Calculated properties

LaNd3Zr4O14 [R-3m], biaxial ε∥ = -1.5%, (11-20) plane; DFT (PBEsol); average volume per atom: 13.4 Å^3/atom
ordered In0.5Ga0.5S [P-6m2]; r²SCAN+D3(BJ)-ATM; average volume per atom: 24.1 Å^3/atom
Ta6AsP5 [P-62m], uniaxial strain ∥ [0001]: +3%; PET-OMat-S (machine-learned potential); average volume per atom: 16.2 Å^3/atom
ordered Sb0.5P1.5Al [P3m1]; DFT-LDA; average volume per atom: 22.8 Å^3/atom
BaCaHfZrO6 [I-4]; DFT (PBEsol); average volume per atom: 13.6 Å^3/atom
NaNbV2O8 [Pmmn]; PBE+U; average volume per atom: 13.4 Å^3/atom
SnPbSi6 [P-42m]; DFT (PBE); average volume per atom: 24.4 Å^3/atom
ordered SnS0.5Se1.5 [P-3m1], biaxial ε∥ = -1%, (0001) plane; PBE+D3; average volume per atom: 25.7 Å^3/atom